| crystal | symmetry | system | theory | remark | result | expt. |
|---|---|---|---|---|---|---|
| nickel nitride | Pm3̄m | - | PBEsol+DMFT at 600 K with a fixed double counting | - | magnetic-ion contribution to the states at the poorer edge of the DMFT gap (0 if there is no gap or a wide band sets it) 0.00 % | - |
| TiLa₂N₃ | C2/c | - | PBEsol+DMFT at 600 K | - | magnetic-ion contribution to the states at the poorer edge of the DMFT gap (0 if there is no gap or a wide band sets it) 0.00 % | - |
| strontium orthovanadate(101̄1) surface | R3̄m | - | r²SCAN+rVV10 | - | surface energy γ 0.90 J/m2 | - |
| barium diselenite | P2₁/c | - | diffusion Monte Carlo on cohesion (with LDA's fixed nodes) | - | diffusion Monte Carlo cohesive energy 4.13 eV/atom | - |
| Ca3Al2O6 | I4/mmm | - | diffusion Monte Carlo on cohesion (with LDA's fixed nodes) | - | diffusion Monte Carlo cohesive energy 5.914 eV/atom | - |
| Ba2Te3 | P-1 | - | r²SCAN+rVV10 | - | magnetic moment 0.00 μB/atom | - |
| hematite (iron(III) oxide) | - | - | r²SCAN+U | - | maximum local moment m_max 3.89 Bohr magnetons; saturation magnetization 0.00 T; ferromagnetic stabilization energy relative to the lowest competing magnetic order -253.8 meV per magnetic atom | ordered moment 4.9 μB (α, for Fe), saturation magnetisation 0.00302 T (α (hematite, corundum type), weak ferromagnetism of canted antiferromagnet, approximate) |
| Cr₃Ba₄O₁₀ | I4/mmm | - | r2SCAN meta-GGA | the magnetic order is undecided | magnetic moment 0.00 μB/atom | - |
| Al₇BN₈ | Cm | - | HSE06 hybrid DFT | - | calculated band-gap energy 5.08 eV | - |
| 1T-VSe2 | P-3m1 | - | r²SCAN+rVV10 | - | cell volume per atom 20.5 Å³/atom | - |
| Nb2GaC MAX phase | P63/mmc | - | r2SCAN meta-GGA | - | calculated band-gap energy 0.00 eV | - |
| CuFe₂Ge₂ | Pmma | compare: mixture | LDA against the same mixture relaxed again | - | LDA decomposition energy (compound minus competing-phase mixture) -142 meV/atom | - |
| BiMnO(AsO4) | P-1 | - | r²SCAN+U | - | E_form -1.69 eV/atom | - |
| CaBePH | P3m1 | - | the RPA on formation and cohesion (on r²SCAN's orbitals) | - | RPA energy of formation ΔEf -0.87 eV/atom; cohesive energy in the random-phase approximation 3.48 eV/atom | - |
| NbHf₃C₄ | R3̄m | - | r2SCAN meta-GGA | - | shear modulus 206 GPa; Young modulus 490 GPa | - |
| ordered Rb₀.₅Na₂.₅Hg | Immm | - | r2SCAN meta-GGA | - | cell volume per atom 35.7 Å³/atom | - |
| Mn₆LaGe₆ | Cmmm | - | r2SCAN meta-GGA | - | magnetic moment 0.00 μB/atom | - |
| HgDy₄S₂(130) surface | Cmcm | - | r2SCAN meta-GGA | - | surface energy γ 0.91 J/m2 | - |
| BaGeSe3 | Cmce | - | HSE06 hybrid DFT | - | calculated band-gap energy 1.67 eV | - |
| Zn₃Fe₂ | I4/mmm | - | r2SCAN meta-GGA | - | shear modulus 46 GPa; Young modulus 122 GPa | - |
| RaAlSi5O2N7 | P1 | - | r2SCAN meta-GGA | - | calculated band-gap energy 4.37 eV | - |
| layered hexagonal MoMgN₂ | - | - | an optimally tuned hybrid (PBE-based) | - | tuned amount of Fock exchange in the short range 7.7 %; Wannier spread Ω of the orbital used for tuning 3.36 Å² | - |
| SrAg2V4O12 | P4/nbm | - | HSE06 hybrid DFT | - | E_form -2.22 eV/atom | - |
| CoYGe₂ | Cmcm | - | r2SCAN meta-GGA | - | bulk modulus 115 GPa | - |
| TiCuSi | Pnma | - | r2SCAN meta-GGA | - | shear modulus 84 GPa; Young modulus 215 GPa | - |
| Mo₂NbTi₂ | R3̄m | - | r2SCAN meta-GGA | - | cell volume per atom 16.4 Å³/atom | - |
| Al₄Cu₂Fe | I4/mmm | - | r2SCAN meta-GGA | - | density 4.96 g/cm³; E_hull (compound itself excluded from the hull) 51 meV/atom; cohesive energy 4.04 eV/atom; DOS at EF 0.29 per eV per atom | - |
| Hf4NbSn3 | P-31m | - | r2SCAN meta-GGA | - | bulk modulus 130 GPa | - |
| GaNiV | P6₃/mmc | - | DFT (PBEsol) | - | maximum local moment m_max 0.61 Bohr magnetons; saturation magnetization 0.00 T; absolute spin polarisation at the Fermi level 0.00 %; ferromagnetic stabilization energy relative to the lowest competing magnetic order -6 meV per magnetic atom | - |
| Ac₂C₂Te | C2/c | - | r2SCAN meta-GGA | - | shear modulus 27 GPa; Young modulus 71 GPa | - |
| MoTiC₂ | R3̄m | - | r2SCAN meta-GGA | - | calculated band-gap energy 0.00 eV | - |
| Mn₂BaO₄ | P2₁/m | - | r²SCAN+U | - | calculated band-gap energy 1.66 eV | - |